With DFT (r2SCAN), we obtain for Sc substituting for Ti in a sheet of Ti3SnS8 (1 in 9) a calculated gap between filled and empty levels of 0.000 eV. With PBE+D3(BJ), we obtain for an As-on-S substitution (As_{S}) in trigonal MoSTe (P-3m1, No. 164) (-0.8% biaxial strain in the (0001) plane (indexed on the ordered cell), 1 in 8) a calculated gap between filled and empty levels of 0.000 eV. With DFT (LDA), we obtain for tetragonal SnCSi₁₄ (P-42m, No. 111) a calculated gap between filled and empty levels of 0.135 eV. With hybrid DFT (HSE06), we obtain for a neutral As vacancy (site 1 of 6) in Al12As9SbP2 (Pm) (24-atom cell) a calculated gap between filled and empty levels of 0.000 eV. With hybrid DFT (HSE06), we obtain for a N-on-O substitution (N_{O}) (site 1 of 3) in monoclinic Si₂GeO₆ (C2, No. 5) (16.7% N-doped) a calculated gap between filled and empty levels of 2.891 eV, a net spin moment of the cell of 1 μB and a largest spin moment on one atom of 0.602 μB. With PBEsol+D3, we obtain for the neutral La vacancy (V_{La}) (next to 2 Bi and 4 Sb) in cubic La₄BiSb₃ (Pm-3m, No. 221) (32-atom supercell) a calculated gap between filled and empty levels of 0.000 eV. Calculations on a Ga-on-Zn substitution (Ga_{Zn}) in tetragonal NaZnP (P4/nmm, No. 129) (doped at 1 in 8, biaxially strained by +3% in the (001) plane) with DFT-PBE yield a calculated gap between filled and empty levels of 0.000 eV. With optB88-vdW, we obtain for an As-on-Te substitution (As_{Te}) in tetragonal ordered CdSe₀.₅Te₀.₅ (P-4m2, No. 115) (doped at 1 in 8, biaxially strained by -2.4% in the (001) plane) a calculated gap between filled and empty levels of 0.000 eV. Calculations on monoclinic ordered In₀.₅Al₀.₅As₀.₂₅Sb₀.₇₅ (Pm, No. 6) with DFT-PBEsol yield a calculated gap between filled and empty levels of 0.042 eV. Calculations on a Pb-on-Sb substitution (Pb_{Sb}) in rhombohedral BiSbSe₃ (R3m, No. 160) (1 out of 7) with DFT (LDA) yield a calculated gap between filled and empty levels of 0.000 eV. With GFN1-xTB (tight binding), we obtain for the neutral Ge vacancy (V_{Ge}) in orthorhombic ordered Ge₀.₂₅Si₀.₇₅ (Pmma, No. 51) (32-atom supercell) a calculated gap between filled and empty levels of 0.000 eV. With HSE06@PBE, we obtain for a neutral Mg-on-Sr antisite (Mg_{Sr}) in trigonal SrMg₂Bi₂ (P-3m1, No. 164) (30-atom supercell) a calculated gap between filled and empty levels of 0.716 eV. With DFT-PBEsol, we obtain for cubic ruthenium ditelluride (Pa-3, No. 205) a calculated gap between filled and empty levels of 0.119 eV. Calculations on a Se-on-As substitution (Se_{As}) (site 4 of 4) in rhombohedral ordered Ga₀.₆Al₀.₄As₀.₈Sb₀.₂ (R3m, No. 160) (25% Se-doped) with r²SCAN+SOC yield a calculated gap between filled and empty levels of 0.000 eV. Calculations on a Bi-on-As substitution (Bi_{As}) (next to 4 Ga) in orthorhombic Ga₂AlNAs₂ (Imm2, No. 44) (1 out of 10) with DFT-PBE yield a calculated gap between filled and empty levels of 0.000 eV. Calculations on the neutral O vacancy (V_{O}) (next to 2 Ge and 1 Ti) in orthorhombic TiGeO₄ (Cmmm, No. 65) (24-atom supercell) with DFT (LDA) yield a calculated gap between filled and empty levels of 0.181 eV. Calculations on the neutral Sn vacancy (V_{Sn}) in monoclinic ordered Sn₀.₁₂₅Si₀.₃₇₅Ge₀.₅ (Cm, No. 8) (32-atom supercell) with DFT-PBE yield a calculated gap between filled and empty levels of 0.000 eV. Calculations on a neutral As-on-Zn antisite (As_{Zn}) in chalcopyrite zinc silicon diarsenide (I-42d, No. 122) (32-atom supercell) with PBEsol+D3(BJ) yield a calculated gap between filled and empty levels of 0.000 eV. Calculations on TaNb3As2Sb2 (Pmm2) with DFT-PBEsol yield a calculated gap between filled and empty levels of 0.000 eV. With HSEsol, we obtain for a Mn-on-Sn substitution (Mn_{Sn}) in tetragonal ordered Sn₀.₁₂₅Ge₀.₈₇₅ (I-42m, No. 121) (1 out of 4) (remark: doubtful: the moment doesn't fit the electron count, so bands are partly filled on this k-mesh) a calculated gap between filled and empty levels of 0.000 eV, a net spin moment of the cell of 3.75 μB and a largest spin moment on one atom of 4.046 μB. With PBEsol0, we obtain for a Ga-on-Li substitution (Ga_{Li}) in rock-salt lithium hydride (1 out of 27) a calculated gap between filled and empty levels of 2.118 eV. Calculations on a neutral H interstitial in Co4GeSi3 (R3) (32-atom cell) with DFT-PBE yield a calculated gap between filled and empty levels of 0.000 eV. With GFN1-xTB (tight binding), we obtain for a P-on-Ge substitution (P_{Ge}) (next to 1 Ge and 3 Si) in rhombohedral ordered Ge₀.₇₅Si₀.₂₅ (R3m, No. 160) (1 out of 21) a calculated gap between filled and empty levels of 0.000 eV. With DFT (r2SCAN), we obtain for La substituting for Ca in CaAuAs (P63/mmc) (25% La) a calculated gap between filled and empty levels of 0.000 eV. Calculations on Nb substituting for Ti in Ba4Ti2PtO10 (Cmce) (1 in 4) with HSEsol yield a calculated gap between filled and empty levels of 1.922 eV, a net spin moment of the cell of 1 μB and a largest spin moment on one atom of 0.440 μB. Calculations on a Hg-on-Ga substitution (Hg_{Ga}) (site 1 of 4) in rhombohedral ordered In₀.₂₅Ga₀.₅Al₀.₂₅As (R3m, No. 160) (1 out of 12) with DFT-PBEsol (remark: doubtful: it relaxed to a cell whose proportions differ from the given one's by over 8%) yield a calculated gap between filled and empty levels of 0.000 eV. Calculations on the neutral N vacancy (V_{N}) (next to 3 Ga and 3 Sc) in trigonal Sc₂GaN₃ (P-3m1, No. 164) (biaxial ε_∥ = -0.5% in (0001) ({111} in cubic indices), 24 atoms/cell) with DFT-PBEsol yield a calculated gap between filled and empty levels of 0.000 eV. Calculations on cubic indium monoarsenide (F-43m, No. 216) with rSCAN yield a calculated gap between filled and empty levels of 0.000 eV. Calculations on a neutral Cd vacancy in SrCd2As2 (P-3m1) (under +1.2% of biaxial strain in the (0001) plane (on the ordered crystal's own axes), 30-atom cell) with PBE+D4 (remark: doubtful: the moment doesn't fit the electron count, so bands are partly filled on this k-mesh) yield a calculated gap between filled and empty levels of 0.000 eV. Calculations on an In-on-Si substitution (In_{Si}) (site 5 of 7) in trigonal ordered Sn₀.₁₂₅Si₀.₈₇₅C (P3m1, No. 156) (14.3% In-doped) with hybrid DFT (HSE06) (remark: doubtful: the step to a band edge, which was taken from another method's bands, may not hold here) yield a calculated gap between filled and empty levels of 0.000 eV. With DFT-PBE, we obtain for an Al-on-Si substitution (Al_{Si}) (next to 4 Si) in hexagonal ordered Si₀.₅Ge₀.₅ (P-6m2, No. 187) (1 out of 36) a calculated gap between filled and empty levels of 0.000 eV. Calculations on a Cd-on-In substitution (Cd_{In}) (next to 3 As and 1 Sb) in trigonal ordered In₀.₅Al₀.₅Sb₀.₅As₀.₅ (P3m1, No. 156) (1 out of 9) with r²SCAN+rVV10 yield a calculated gap between filled and empty levels of 0.000 eV.